First-principles data

| formula | symmetry | case | method | result |
|---|---|---|---|---|
| wurtzite-derived ZnSiN2 | - | -0.5% (001) biaxial strain | r2SCAN | maximum first-shell bond length around silicon 1.746 Å; ε_zz (z normal to the (001) plane) 0.223 % |
| TiSi2O6 | C2 | +0.8% biaxial strain in the (001) plane | PBEsol | maximum first-shell bond length around silicon 1.631 Å; ε_zz (z normal to the (001) plane) -0.154 % |
| niobium tungsten silicide NbWSi4 | Amm2, orthorhombic | - | r2SCAN | maximum first-shell bond length around silicon 3.306 Å |
| WSiC2 | Pm, monoclinic | under uniaxial strain of +0.5% in the [010] direction | PBE | maximum first-shell bond length around silicon 1.989 Å; average Poisson strain -0.139 % |
| tin silicide Sn3Si5 | C2/c, monoclinic | under uniaxial strain of -3.6% in the [100] direction | PBE | maximum first-shell bond length around silicon 2.631 Å; average Poisson strain 0.766 % |
| SiGe | P21/m | +1.2% biaxial strain in the (001) plane | PBE | maximum first-shell bond length around silicon 2.453 Å; ε_zz (z normal to the (001) plane) -0.500 % |
| CoNiGeSi | Pm, monoclinic | under uniaxial strain of -0.8% in the [100] direction | PBE | maximum first-shell bond length around silicon 2.737 Å; average Poisson strain 0.385 % |
| GeSiO4 | C2 | -3% biaxial strain in the (001) plane | PBEsol | maximum first-shell bond length around silicon 1.633 Å; ε_zz (z normal to the (001) plane) 0.762 % |
| SnSi2CGe2 | Imm2, orthorhombic | -1.2% (001) biaxial strain | PBEsol | maximum first-shell bond length around silicon 2.338 Å; ε_zz (z normal to the (001) plane) 1.190 % |
| WGeSi | Cmmm, orthorhombic | +1.2% (001) biaxial strain | PBE | maximum first-shell bond length around silicon 2.775 Å; ε_zz (z normal to the (001) plane) -0.410 % |
| Ti2SiGe | Pmmm, orthorhombic | -1.5% (001) biaxial strain | PBE | maximum first-shell bond length around silicon 2.939 Å; ε_zz (z normal to the (001) plane) 1.921 % |
| H2Mg2SiO5 | Imm2 | +1% biaxial strain in the (001) plane | r2SCAN | maximum first-shell bond length around silicon 1.647 Å; ε_zz (z normal to the (001) plane) -0.965 % |
| Sn4Ge3Si5 | Cm | at 2 GPa | PBEsol | maximum first-shell bond length around silicon 2.612 Å; ΔV/V -3.076 % |
| HfMoCo2Si2 | Pmc21 | - | PBE | maximum first-shell bond length around silicon 2.713 Å |
| GeSi2N4 | P2_1/m, monoclinic | -0.5% (010) biaxial strain | PBEsol | maximum first-shell bond length around silicon 1.751 Å |
| SnSi3C2Ge2 | Cmm2 | at 5 GPa | r2SCAN | maximum first-shell bond length around silicon 1.900 Å; ΔV/V -4.072 % |
| SiO2 | P1 | - | PBEsol | maximum first-shell bond length around silicon 1.645 Å |
| platinum nickel silicide Pt5NiSi3 | Amm2, orthorhombic | - | PBEsol | maximum first-shell bond length around silicon 2.707 Å |
| Ge3Si7 | Imm2 | at 4 GPa | PBEsol | maximum first-shell bond length around silicon 2.361 Å; ΔV/V -4.135 % |
| SiGe9 | Imm2, orthorhombic | -0.5% (100) biaxial strain | PBEsol | maximum first-shell bond length around silicon 2.421 Å; ε_zz (z normal to the (100) plane) 0.241 % |
| Y2GeSiO7 | Cm | -1.5% uniaxial strain along [001] | PBE | maximum first-shell bond length around silicon 1.655 Å; average Poisson strain 0.514 % |
| MnP-type IrSi | - | pressure: 5 GPa | r2SCAN | maximum first-shell bond length around silicon 2.680 Å; ΔV/V -2.127 % |
| SiC | Cm, monoclinic | under uniaxial strain of +1.6% in the [010] direction | PBEsol | maximum first-shell bond length around silicon 1.942 Å; average Poisson strain -0.351 % |
| orthorhombic PtSi | Pnma | +3% biaxial strain in the (001) plane | PBE | maximum first-shell bond length around silicon 2.958 Å; ε_zz (z normal to the (001) plane) -2.634 % |